First-principles data

Within r2SCAN+rVV10, isolated Nb atom on a suspended pristine 1H-MoSe2 monolayer (remark: not checked against measurements; a trap on the path costs more to leave; assumes that the spin changes freely) is found to have a barrier to pass through the sheet from where it lands of 0.69 eV.
Within ωB97M-V with measured sublimation enthalpies and rev-vdW-DF2's formation energy of the solid, TiSi2(s) formation via TiBr4(g) + 6 SiH4(g) → TiSi2(s) + 4 SiH3Br(g) + 6 H2(g) (remark: this method missed its lab check) is found to have a reaction enthalpy at 298 K of -1.31 eV.
The reaction HfCp(NMe2)3 → C11H22HfN3* + H* (by C-H scission; HfCp(NMe2)3 = (cyclopentadienyl)tris(dimethylamido)hafnium) at a full inhibitor layer of methanethiol (bound by MeSH → CH3S* + ½ H2; 8.1 per nm²), less one molecule per cell, on bare W(110) (1.48 nm² cell, gas at 10 Pa) was studied in transition-state theory on r2SCAN+rVV10 (remark: not checked against measurements; a product has no bond to the surface, and might desorb; an unconfirmed saddle; the reference layer relaxed to a lower form; with estimated vibrations), where its log10 of the reverse rate constant in s⁻¹ (250 °C) equals 1.6.
Within ωB97X-D3(BJ), gaseous GeOBr2⁺ (doublet, cation of: dibromooxogermanium) is found to have a zero-point energy of 0.120 eV.
Within r2SCAN, a single interstitial Ir atom in a-HfO2 (charge 0, mean over cells' lowest sites) (remark: a learned potential made the glass) is found to have a Bader charge of Ir of 0.03 e and a net spin moment of 1 μB.
AlH3(NEtMe2) adsorbed on bare Cu(111) (coverage 1.14 per nm², intact) was studied in r2SCAN+rVV10 (remark: at best metastable, as a reacted form is lower in r2SCAN+rVV10), where its deformation energy of the surface equals 0.07 eV, its deformation energy of the adsorbate equals 0.58 eV, its interaction energy of the deformed adsorbate and surface equals -2.64 eV and its nonlocal dispersion term of the adsorption energy equals -0.54 eV.
Within r2SCAN+rVV10, a free-standing (100) slab of cubic (Fm-3m) HfO2 with 6 cation layers (bare, held to its symmetry) (remark: not checked against measurements; keeps its phase only while its symmetry is held) is found to have a surface stress along the cell's 5.04 Å edge (positive if tensile) of -7.25 N/m, a surface stress perpendicular to the cell's 5.04 Å edge (positive if tensile) of -1.03 N/m and a magnitude of the shear surface stress along the cell's 5.04 Å edge of 0.00 N/m.
A Ga atom (bonded to 4 O at 1.82 to 1.86 Å) in low-density a-InGaZnO4 model with ρ = 5.24 g·cm⁻³ (defect-free, quenched sample 4) was studied in r2SCAN (remark: such values missed their lab check; a learned potential made the glass), where its quadrupole coupling C_Q of ⁷¹Ga equals 16.8 MHz and its field-gradient asymmetry η equals 0.65.
Zn_i in c-boron nitride was studied in r2SCAN (remark: the spin is unsure; a lower state may be missing; the guest may have taken a host atom's site), where its unpaired electrons (charge 0) equals 0.0, its unpaired electrons (charge -1) equals 1, its unpaired electrons (charge -2) equals 0.0 and its local moment on the Zn atom (charge -1, in its PAW sphere) equals 0.00 μB.
tetragonal (P42/nmc) Hf0.75Zr0.25O2 with uncompensated vacancies on 1.56% of the O sites (stress-free, one quasi-random Hf24Zr8O63 cell) was studied in r2SCAN+rVV10, where its effective coordination number of Hf equals 6.6, its mean bond length of Hf equals 2.138 Å, its effective coordination number of Zr equals 6.5, its mean bond length of Zr equals 2.158 Å, its effective coordination number of O equals 3.3 and its mean bond length of O equals 2.143 Å.
Within transition-state theory on HSE06-D3(BJ)//r2SCAN+rVV10, the reaction HfCpCl3 → Hf(C5H5)Cl2* + Cl* (HfCpCl3 = trichloro(cyclopentadienyl)hafnium) on Mo native oxide, modeled as a-MoO3 with 4.1 OH/nm² (1.46 nm² cell, gas at 10 Pa) (remark: r2SCAN+rVV10 missed its lab check on sticking probabilities; from a constrained structure, not a true saddle; one patch of a glass that a learned potential made; with estimated vibrations) is found to have a log10 of the rate constant of the reaction from the adsorbed state in s⁻¹ (250 °C) of 10.4.
an isolated Al adatom on the bare NiAl(110) surface was studied in transition-state theory on rev-vdW-DF2 with r2SCAN+rVV10's prefactor (remark: the same calculation in r2SCAN+rVV10 missed its lab check on barriers; the prefactor is assumed, and may be tenfold off), where its rate per path of hopping in the easiest direction (25 °C) equals 2.6e+08 s⁻¹, its rate per path of hopping in the easiest direction (100 °C) equals 1.8e+09 s⁻¹, its rate per path of hopping in the easiest direction (250 °C) equals 1.6e+10 s⁻¹ and its rate per path of hopping in the easiest direction (400 °C) equals 5.6e+10 s⁻¹.
Within LDA, charge-compensated La-doped tetragonal ZrO2 (P42/nmc) with La on 6.25% of cation sites and vacancies on 1.56% of O sites (clamped to the polar phase's (111) plane at 0% biaxial strain, in its own lowest orientation, one quasi-random Zr30La2O63 cell) (remark: not checked against measurements) is found to have a shortest edge of the pseudocubic cell of 5.074 Å, a middle edge of the pseudocubic cell of 5.077 Å and a longest edge of the pseudocubic cell of 5.157 Å.
(Ca, Hf)-codoped w-AlN with Ca on 8.33% and Hf on 8.33% of cation sites ((0001) film at +1% biaxial strain, one quasi-random Al40Ca4Hf4N48 cell) was studied in LDA (remark: not checked against measurements), where its longitudinal sound speed along c at open circuit equals 8.51 km/s.
trivalent Si center back-bonded to two Si atoms and one O atom near the Si(001)/HfO2 interface (0.6 Å into the Si from interface 2, the lower (001) face of Si against HfO2, total charge 0, reaction: Si• + NH3 → Si-NH2 + H) was studied in HISS (remark: one path at one site in one model; the bonds that change differ from those named; the released atom ends up bonded, not free; not checked against measurements), where its energy of the transition state relative to the neutral dangling bond alone and NH3 in the gas equals 0.61 eV and its energy of the final state relative to the neutral dangling bond alone and NH3 in the gas equals -0.07 eV.
Within r2SCAN+rVV10//rev-vdW-DF2, cyclo[C(CH)CHCHCHCH]* on Si-terminated PtSi(011) (lattice axes b < a < c) (remark: the same calculation in rev-vdW-DF2 missed its lab check) is found to have a formation energy (against CH4(g) and H2(g)) of 6.91 eV.
Within r2SCAN+rVV10, the reaction Si-O + H2O → Si-OH + H-O of one molecule with one Si-O bond in amorphous-phase Na2Si2O5 (at one 1.56 Å bond picked as typical, with the attacked Si bonded to 4 O, and the leaving O to 1 Si and 3 Na at angles of 112°, 113° and 144° to the bond) (remark: a learned potential made the glass; other bonds change too; the attacked bond doesn't fully break; includes a lasting rearrangement of the glass) is found to have a zero-point correction to the transition-state energy (relative to the free gas and the empty glass) of 0.01 eV and a zero-point correction to the reaction energy (from the free gas and the empty glass) of 0.14 eV.
perovskite CaTiO3 with 1 Mg for Ti and 2 La for Ca in 8 formula units (lowest arrangement found, stress-free, space group P1, pseudocubic axes a ≤ b ≤ c) was studied in PBEsol on r2SCAN+rVV10 geometries (remark: not checked against measurements), where its mean Born effective charge of O along a equals -2.95 e, its mean Born effective charge of O along b equals -2.93 e and its mean Born effective charge of O along c equals -2.91 e.
As_Se in gamma-indium(II) selenide in R3m, no. 160 (on the 3a site with 3 In neighbours at a mean 2.65 Å) was studied in r2SCAN+rVV10, where its distance from the As atom to its nearest neighbour, In (charge 0) equals 2.59 Å and its displacement of the As atom from the lattice site (charge 0) equals 0.17 Å.
Within PBE0-D3(BJ)//ωB97X-D3(BJ), an intermediate in the gas-phase reaction RhCl(CO)2 + SiH4 → Rh(SiH3)(CO)2 + HCl (singlet, whose only reacting bonds are the old Rh-Cl and the new Rh-Si, off the path) (remark: not checked against measurements) is found to have an enthalpy at 298 K relative to the separated reactants of -79.0 kJ/mol.
a near-interface Ga dangling bond with three N back-bonds at SiO2 on both polar faces of Al0.25Ga0.75N (0.6 Å into the Al0.25Ga0.75N from interface 1, the metal face, (0001), of Al0.25Ga0.75N against SiO2, total charge 0, reaction: among the atoms of Ga• + HF, a step that breaks O-H and forms O-H) was studied in LC-ωPBE (remark: one path at one site in one model; the reactants have a lower arrangement; not checked against measurements), where its energy of the initial state relative to the neutral dangling bond alone and HF in the gas equals -1.00 eV.
the reaction SiH2N(C(CH3)(NCH3))(CH3)* → Me-amd* + SiH2* on Si-terminated IrSi(011) (axes b < a < c) (Me-amd: N,N'-dimethylacetamidinate) was studied in rev-vdW-DF2, where its N-Si distance in the transition state (breaking bond) equals 2.69 Å, its magnitude of the transition state's imaginary frequency (rigid slab) equals 64 cm-1, its net Bader charge on the adsorbate in the transition state equals -0.76 e and its zero-point correction to the forward barrier equals -0.06 eV.
Ga/Ta co-substituted rutile TiO2 (2 Ga and 2 Ta per 8 f.u., each replacing one Ti) (lowest arrangement found, stress-free, space group Cm, the ideal rutile cell's axes a ≤ b, single domain at 0 K and fixed strain) was studied in r2SCAN+rVV10 with PBEsol's Born charges and ε∞ (remark: this method missed its lab check; functionals disagree on whether it's polar; the cell is polar, so this may be a frozen ferroelectric's response; undoped rutile TiO2 comes out much too soft), where its permittivity between fields of ±1 MV/cm (along b) equals 116, its polarization induced by 1 MV/cm (along b, in the stiffer sense) equals 9.75 μC/cm², its energy density stored at 1 MV/cm (along b, in the stiffer sense) equals 4.24 J/cm³, its polarization induced by 1 MV/cm (along b, in the softer sense) equals 10.63 μC/cm² and its energy density stored at 1 MV/cm (along b, in the softer sense) equals 4.52 J/cm³.
(2,4-dimethylpentadienyl)(ethylcyclopentadienyl)ruthenium adsorbed on amorphous Al2O3 with 7.2 OH per nm² (1.11 nm² cell) was studied in transition-state theory on rev-vdW-DF2//r2SCAN+rVV10 (remark: not checked against measurements; one patch of a glass that a learned potential made; the slab has a lower form), where its Arrhenius activation energy of molecular desorption (250 °C) equals 0.97 eV, its log10 of the rate constant of molecular desorption in s⁻¹ (150 °C) equals 6.6, its log10 of the rate constant of molecular desorption in s⁻¹ (250 °C) equals 8.9, its log10 of the rate constant of molecular desorption in s⁻¹ (350 °C) equals 10.4 and its log10 of the rate constant of molecular desorption in s⁻¹ (450 °C) equals 11.4.